Q: What does PBEsol give for Sn2Zn3SSe4 (R3m, no. 160) (remark: doubtful: differences from other cells or methods may come from unequal k-meshes, smearings or other settings; without LO-TO splitting)?
A: The highest zone-center phonon is 214 cm-1.

Q: What does PET-MAD-S 1.6 (machine-learned potential) give for PdSn2 (Pnnm, no. 58) (remark: without LO-TO splitting)?
A: The highest zone-center phonon is 190 cm-1.

Task: estimate the PBEsol result for TaZrMn4 (F-43m) (on the lattice of HfZrMn4) (remark: without LO-TO splitting).
Answer: highest zone-center phonon 325 cm-1

Q: What does r2SCAN+D3(BJ) give for H5NBr2 (Imm2) (remark: without LO-TO splitting)?
A: The highest zone-center phonon is 3289 cm-1.

Q: What does r2SCAN give for ZrPd2O6 (P-31m, no. 162) (-0.5% [1-100] uniaxial strain) (remark: without LO-TO splitting)?
A: The highest zone-center phonon is 729 cm-1.

Task: estimate the r2SCAN result for Li2InCl3 (Immm, no. 71) (remark: without LO-TO splitting).
Answer: highest zone-center phonon 347 cm-1

Q: What does MACE-MPA-0+D3(BJ) (machine-learned potential) give for CsRbH4As2 (Pm, no. 6) (remark: without LO-TO splitting)?
A: The highest zone-center phonon is 2033 cm-1.

Task: estimate the HSE06 result for davemaoite (CaSiO3) (Pm-3m, no. 221) (+3% isotropic strain within the (110) plane) (remark: without LO-TO splitting).
Answer: highest zone-center phonon 718 cm-1

Q: What does LDA give for Al3P2N (I-4m2, no. 119) (remark: without LO-TO splitting)?
A: The highest zone-center phonon is 544 cm-1.

Q: What does PBEsol give for CaCu4In (F-43m, no. 216) (remark: without LO-TO splitting)?
A: The highest zone-center phonon is 261 cm-1.

Q: What does PBEsol give for In5PAs2Sb2 (C2/m, no. 12) (remark: without LO-TO splitting)?
A: The highest zone-center phonon is 227 cm-1.

Task: estimate the PBEsol result for Mg2HgZn3O6 (P3m1, no. 156) (remark: without LO-TO splitting).
Answer: highest zone-center phonon 612 cm-1

Task: estimate the r2SCAN result for Mg5S2Te3 (I-4m2) (remark: without LO-TO splitting).
Answer: highest zone-center phonon 329 cm-1

Task: estimate the MACE-MPA-0 (machine-learned potential) result for HfSi2GeSe8 (Cmm2, no. 35) (remark: without LO-TO splitting).
Answer: highest zone-center phonon 261 cm-1

Q: What does PBEsol give for BaTiNb2O8 (P-3m1, no. 164) (-1.5% [11-20] uniaxial strain) (remark: without LO-TO splitting)?
A: The highest zone-center phonon is 952 cm-1.

Task: estimate the PET-MAD-S 1.6+D3(BJ) (machine-learned potential) result for LaFBr2 (P63/mmc, no. 194) (remark: without LO-TO splitting).
Answer: highest zone-center phonon 302 cm-1